otherwise clean Ge(001)-2×1, reaction AlCl2* → AlCl* + Cl* (decomposition of an adsorbed fragment; the group's Cl moves to a surface Ge atom that is bonded to its site, and its Al atom bonds to a surface Ge atom that is two bonds from its site) at neighbouring atoms of two dimers in one row (Ge-AlCl2 and Ge-Cl), 2.56 nm² cell / RPBE//r2SCAN+rVV10 (remark: r2SCAN+rVV10 missed its lab check on barriers; a higher saddle may lie on the way; a state with two lone dangling bonds may have a lower, spin-polarized form; the surface rearranged as it relaxed) / activation energy Ea: 1.28 eV / reverse barrier height Eb,rev: 0.08 eV